Calculated properties

MACE-MPA-0 (machine-learned potential) predicts that Al1 Cd1 Hf1 Pd1 (F-43m) has a lowest optical phonon at the zone centre (negative if imaginary) of 87.89 cm⁻¹.
MACE-MPA-0 (machine-learned potential) gives Hf1 K2 O6 Ta1 (P4/mmm) a lowest optical phonon at the zone centre (negative if imaginary) of -56.72 cm⁻¹.
PET-OMat-S (machine-learned potential) predicts that Al3 Cu4 Ta1 (P4/mmm) has a lowest optical phonon at the zone centre (negative if imaginary) of 82.76 cm⁻¹.
PET-OMAD-S (machine-learned potential) predicts that Sr2GaTe4 (P21/m) has a lowest optical phonon at the zone centre (negative if imaginary) of 31.43 cm⁻¹.
r2SCAN+D3(BJ) predicts that C4H3N3 (Pc) (at 6 GPa) has a lowest optical phonon at the zone centre (negative if imaginary) of 86.78 cm⁻¹.
MACE-MPA-0 (machine-learned potential) predicts that Fe2 Ni1 Pd8 (C2/m) has a lowest optical phonon at the zone centre (negative if imaginary) of 79.74 cm⁻¹.
SevenNet-l3i5 (machine-learned potential) gives Eu2H3F (P-3m1) a lowest optical phonon at the zone centre (negative if imaginary) of 71.22 cm⁻¹.
PBEsol gives MgZnSn (P63/mmc) a lowest optical phonon at the zone centre (negative if imaginary) of 49.42 cm⁻¹.
PET-OMat-S+D3(BJ) (machine-learned potential) predicts that gray As (R-3m) has a lowest optical phonon at the zone centre (negative if imaginary) of 171.0 cm⁻¹.
PET-OMat-S (machine-learned potential) predicts that In1 Sc2 Ti1 (P4/mmm) has a lowest optical phonon at the zone centre (negative if imaginary) of 121.5 cm⁻¹.
rigid-ion Morse (force field) gives SnSi3O8 (C2) a lowest optical phonon at the zone centre (negative if imaginary) of 87.38 cm⁻¹.
PET-OMat-S (machine-learned potential) predicts that Cr1 Ir1 Pd6 (P4/mmm) has a lowest optical phonon at the zone centre (negative if imaginary) of 67.74 cm⁻¹.
SevenNet-0 (machine-learned potential) predicts that Cr3 Te4 (R-3) has a lowest optical phonon at the zone centre (negative if imaginary) of 47.74 cm⁻¹.
PBEsol predicts that Bi1 O6 Sb1 Sr2 (C2/m) has a lowest optical phonon at the zone centre (negative if imaginary) of 70.08 cm⁻¹, a mean electronic relative permittivity of 5.119 and a long-wavelength refractive index (mean over directions) of 2.263.
MACE-MPA-0 (machine-learned potential) gives C3 Ta2 W2 (C2/m) a lowest optical phonon at the zone centre (negative if imaginary) of 88.16 cm⁻¹.
PBEsol predicts that Ge2 Os2 Pu1 (I4/mmm) has a lowest optical phonon at the zone centre (negative if imaginary) of 70.00 cm⁻¹.
PET-OMat-S (machine-learned potential) gives Ga1 Ge2 Ru8 (Immm) a lowest optical phonon at the zone centre (negative if imaginary) of -41.47 cm⁻¹.
LDA predicts that Hg1 Pb1 Se1 (P3m1) has a lowest optical phonon at the zone centre (negative if imaginary) of 64.38 cm⁻¹.
PBEsol predicts that Ga3 Hf1 Zn3 (R-3m) has a lowest optical phonon at the zone centre (negative if imaginary) of 55.30 cm⁻¹.
LDA predicts that Ag1 Au1 Hf1 (I4mm) has a lowest optical phonon at the zone centre (negative if imaginary) of 113.0 cm⁻¹.
MACE-MPA-0 (machine-learned potential) predicts that Pb1 Te5 Zn4 (I4/mmm) has a lowest optical phonon at the zone centre (negative if imaginary) of -80.22 cm⁻¹.
rVV10 predicts that a freestanding sheet of Nb1 S2 (+2% in-plane uniaxial strain perpendicular to the shortest lattice vector) has a lowest optical phonon at the zone centre (negative if imaginary) of 181.2 cm⁻¹.
MACE-MPA-0 (machine-learned potential) gives Co1 Mo1 W1 (P3m1) a lowest optical phonon at the zone centre (negative if imaginary) of 28.82 cm⁻¹.
PET-OMat-S (machine-learned potential) gives a freestanding sheet of S1 Se1 Ta1 (uniaxial strain of +2% parallel to the shortest primitive vector) a lowest optical phonon at the zone centre (negative if imaginary) of 156.0 cm⁻¹.